{"formula": "Tm8CAs6", "sg": "Fm-3m", "xc": "r2SCAN meta-GGA", "mass density [g/cm^3]": 8.42, "formation energy ΔEcp relative to the most competing phases [meV atom⁻¹]": 55, "N(EF) [per eV per atom]": 0.27}
{"formula": "Ni3CuBe4", "sg": "Im-3m", "xc": "r2SCAN meta-GGA", "formation energy per atom [eV atom⁻¹]": -0.36}
{"formula": "Lu2HfO5", "sg": "Cmcm, No. 63", "case": "temperature: 300", "xc": "r2SCAN meta-GGA", "lattice thermal conductivity along the c axis at 300 K (BTE, r2SCAN) [W/m·K]": 14.86}
{"formula": "K2SrBeI4Br2", "sg": "C2/c, No. 15", "xc": "r2SCAN meta-GGA", "K0 [GPa]": 11}
{"formula": "K5InSe4", "sg": "P2_1/m, No. 11", "xc": "HSE06 hybrid DFT", "theoretical direct gap Eg^dir [eV]": 2.53}
{"formula": "MgAl2Te4(120) surface", "sg": "Pmm2, No. 25", "xc": "r²SCAN+rVV10", "γ_surf [J m⁻²]": 0.41}
{"formula": "VNiB3", "sg": "Cmcm, No. 63", "xc": "r2SCAN meta-GGA", "mass density [g/cm^3]": 6.02, "formation energy ΔEcp relative to the most competing phases [meV atom⁻¹]": -3, "cohesive energy [eV atom⁻¹]": 6.15, "N(EF) [per eV per atom]": 0.37}
{"formula": "niobium iron antimonide", "sg": "F-43m, No. 216", "xc": "AMSET without the carriers' screening of phonons (r²SCAN's bands fitted to HSE06's, with spin-orbit coupling)", "relative contribution of polar optical phonons to hole scattering in the pure crystal at 900 K [%]": 92, "p-type power factor anisotropy at 900 K (AMSET, best-axis peak over worst-axis value at the same doping)": 1.0, "maximum p-type power factor along the best axis at 900 K from AMSET [μW/(cm K²)]": 100.0, "AMSET electrical conductivity at 900 K for a hole concentration of 10¹⁹ cm⁻³ [S/cm]": 25, "μp from AMSET at 900 K and 10¹⁹ holes/cm³ [cm2/V·s]": 16}
{"formula": "Pt2SnS6", "sg": "P-3m1", "case": "temperature: 300", "xc": "Boltzmann equation in r²SCAN+rVV10", "average κ_lat (r2SCAN+vdW, 300 K) [W/m·K]": 45.6, "κ_lat along the lowest-conductivity axis (T = 300 K, BTE, r²SCAN) [W/m·K]": 0.96, "κL,max/κL,min at 300 K (r2SCAN, BTE)": 70.85, "mean fractional phonon linewidth at T = 300 K from r²SCAN Boltzmann transport calculations [%]": 0.80, "fractional contribution of intermode tunnelling to κph at T = 300 K from the phonon Boltzmann equation in r2SCAN [%]": 0.23}
{"formula": "La4Ge3", "sg": "I-43d, No. 220", "xc": "r2SCAN meta-GGA", "magnetic moment [Bohr magnetons per atom]": 0.00}
{"formula": "CuCdGe3As5", "sg": "Cc, No. 9", "xc": "r²SCAN+rVV10", "shear modulus of elasticity [GPa]": 37, "modulus of elasticity [GPa]": 94}
{"formula": "HgIn6Te4", "sg": "P-1", "case": "(-111) surface", "xc": "r²SCAN+rVV10", "γ_surf [J m⁻²]": 0.36}
{"formula": "CaPb4Se5", "sg": "I4/mmm, No. 139", "case": "temperature: 300", "xc": "Boltzmann equation in r²SCAN+rVV10", "lattice thermal conductivity (κxx + κyy + κzz)/3 at 300 K (r2SCAN, BTE) [W/m·K]": 1.55, "κ_lat along the lowest-conductivity axis (T = 300 K, BTE, r²SCAN) [W/m·K]": 1.12, "κL,max/κL,min at 300 K (r2SCAN, BTE)": 1.58, "mean fractional phonon linewidth at T = 300 K from r²SCAN Boltzmann transport calculations [%]": 6.24, "fractional contribution of intermode tunnelling to κph at T = 300 K from the phonon Boltzmann equation in r2SCAN [%]": 13.32}
{"formula": "La2Be2SiO7", "sg": "C2/c, No. 15", "xc": "HSE06 hybrid DFT", "theoretical band gap [eV]": 5.93}
{"formula": "CuTeBr", "sg": "P4_122, No. 91", "xc": "HSE06 hybrid DFT", "theoretical direct gap Eg^dir [eV]": 1.73, "experiment": "CuTeBr (I41/amd): optical gap = 1.4 eV (single crystal, 298 K, spectral reflectance)"}
{"formula": "RbTiO(NO3)3", "sg": "P2_1, No. 4", "xc": "at 0 K, r²SCAN+rVV10", "largest component of the clamped Pockels tensor [pm/V]": 35.08, "maximum clamped electro-optic figure of merit n³r [pm/V]": 161.5, "clamped (n³r/ε)_max with ε along the field [pm/V]": 18.98}